Computed values

According to DFT-HSE06, NbIr(001) (P21/m) (14.6 Å film) has an electronic DOS in a window of about ±0.2 eV centered on the Fermi energy of 0.565 states/eV per atom.
According to WC, a neutral C vacancy (next to 1 Ge and 3 Sn) in SnGe3C2 (P3m1) (24-atom cell, from the pure elements) (remark: doubtful: it includes the strain energy of another functional's geometry) has an E_form of -1.11 eV.
Experiment gives TaS2 (P-3m1) a = 3.346, c = 5.86 Å (α, CdI2 type (C6), X-ray diffraction). According to r2SCAN+D3(BJ), 1T-tantalum disulphide has a unit-cell edge length a of 3.363 angstrom and a unit cell dimension c of 5.926 angstrom.
According to DFT-HSE06, a neutral Y-on-Sc antisite (site 2 of 2) in YSc7N8 (Fm-3m) (32-atom cell) has a calculated largest gap near E_F of 0.860 eV and a calculated E_gap (HOMO-LUMO) of 0.860 eV.
At the DFT-r2SCAN level, a neutral O interstitial in V4CrCo (P4/mmm) (24-atom cell) shows an electronic DOS in a window of about ±0.4 eV centered on the Fermi energy of 0.920 states/eV per atom.
According to DFT-PBEsol, La2Ni3Au4 (Fmmm) has an electronic DOS in a window of about ±0.4 eV centered on the Fermi energy of 0.541 states/eV per atom.
According to DFT-PBEsol, a (110) slab of WRu3Al2 (about 8 Å thick ({110} on the underlying cubic axes), with Cu for the outermost Al) has an electron work function of 4.92 eV.
According to PET-MAD-S 1.6 (machine-learned potential), Nb3V3Mo6Si4 (P1) has a heat of formation of -0.43 eV atom⁻¹.
At the DFT-r2SCAN level, the (010) surface of In4GaAs4Sb (Cm) (8.6 Å film) shows a calculated energy gap of 1.19 eV.
According to DFT-PBEsol, a (10-10) slab of Ti2NiAl3 (about 9 Å thick (on the ordered crystal's own axes), with Pt for the outermost Al) has an electronic DOS in a window of about ±0.2 eV centered on the Fermi energy of 1.005 states/eV per atom, a DOS spin polarization near E_F of -6.75 % and a highest spin magnetic moment among all atomic sites of 0.307 μB.
At the DFT-PBEsol level, the (100) surface of Ca3Pd (Pnma) (7.7 Å film) (remark: doubtful) shows an electronic DOS in a window of about ±0.2 eV centered on the Fermi energy of 0.798 states/eV per atom.
At the MS1 level, NbRhCo2 (P4/mmm) (remark: doubtful: the cells may differ in a second way, such as a distortion that only some of them made, so their differences needn't come from the stated change) shows an electronic DOS in a window of about ±0.4 eV centered on the Fermi energy of 0.625 states/eV per atom.
According to DFT-r2SCAN, ordered MgAl0.5Ga1.5GeN4 (Cm) has an avg. distance from Ga to its 4 NNs of 1.967 angstrom and an avg. distance from Al to its 4 NNs of 1.914 angstrom.
At the r2SCAN+SOC level, Nb2Se (C2/m) shows an electronic DOS in a window of about ±0.4 eV centered on the Fermi energy of 0.563 states/eV per atom.
At the DFT-HSE06 level, La2RhAl4Ge2(100) (I4/mmm) (6.4 Å film) shows a calculated energy gap of 0.00 eV.
According to DFT-PBEsol, a zinc-on-cadmium substitution in ordered Mg0.5Cd0.5SnAs2 (I-4) (1 in 8) has a calculated E_gap (HOMO-LUMO) of 0.054 eV.
At the rVV10 level, a bismuth-on-tellurium substitution (site 1 of 2) in W3S4Te2 (Cm) (1 in 6) shows a substitutional energy of 1.37 eV.
At the vdW-DF-cx+U level, neutral fluorine at an interstitial site in H2CuSeO5 (P-1) (36-atom cell) shows a total spin magnetic moment of the cell of 3 μB and a highest spin magnetic moment among all atomic sites of 0.740 μB.
At the DFT-HSE06 level, PdNi3In6(11-20) (P3m1) (8.8 Å film) (remark: doubtful) shows an electronic DOS in a window of about ±0.2 eV centered on the Fermi energy of 0.327 states/eV per atom.
At the r2SCAN+rVV10 level, CaMn7O12 (Im-3) (remark: not the ground state) shows an electronic DOS in a window of about ±0.4 eV centered on the Fermi energy of 0.150 states/eV per atom, a DOS spin polarization near E_F of 99.83 % and a highest spin magnetic moment among all atomic sites of 3.557 μB.
At the MS1 level, ZnVO3(001) (P-1) (15.0 Å film) shows an ionisation energy of 5.36 eV.
According to SevenNet-l3i5+D3(BJ) (machine-learned potential), a neutral oxygen vacancy (site 5 of 10) in MgZrTiO5 (Cm) (48-atom cell, from the pure elements) has an E_form of 5.45 eV.
At the DFT-r2SCAN level, an isolated sheet of Hf2PtSe3Te3 shows an ionisation energy of 5.11 eV.
At the MS-B86bl level, VPd2Au2(110) (I4/mmm) (5.9 Å film) shows an electronic DOS in a window of about ±0.2 eV centered on the Fermi energy of 0.876 states/eV per atom.
At the PET-OMat-S (machine-learned potential) level, Ta3S4(0001) (P63/m) (6.6 Å film) shows an E_surf of 0.95 J/m2.
At the DFT-PBEsol level, FeCo3Pd2(10-10) (P-3m1) (9.0 Å film) shows an electron work function of 4.82 eV.
At the DFT-r2SCAN level, a neutral yttrium vacancy (12-fold site) in Y2Pt5Si2 (P4/mmm) (36-atom cell) shows a mean radial shift ⟨Δr⟩ of the defect's first neighbours (negative if inward) of -0.062 angstrom and a displacement d_max of the most displaced host atom of 0.071 angstrom.
According to DFT (LDA), neutral antisite zinc on the cadmium sublattice (site 2 of 2) in Mg2Cd2Zn3S7 (P1) (28-atom cell, from the pure elements) (remark: doubtful: it includes the strain energy of another functional's geometry) has an E_form of -0.02 eV.
According to SevenNet-l3i5 (machine-learned potential), GdPtSi (I41md) has a heat of formation of -1.17 eV atom⁻¹.
According to PET-OMat-S (machine-learned potential), La2Pd6Al (R-3m) has a bulk modulus B of 104 GPa.
At the PET-OMAD-S (machine-learned potential) level, a neutral nitrogen vacancy (site 2 of 4) in Hf3Zr2CN4 (R3m) (30-atom cell, from the pure elements) shows an E_form of 3.41 eV.
According to DSH, neutral hydrogen at an interstitial site in ordered Cs0.5Rb0.5InO (Cm) (36-atom cell) has a calculated largest gap near E_F of 1.376 eV, a calculated E_gap (HOMO-LUMO) of 1.376 eV, a total spin magnetic moment of the cell of 1 μB and a highest spin magnetic moment among all atomic sites of 0.121 μB.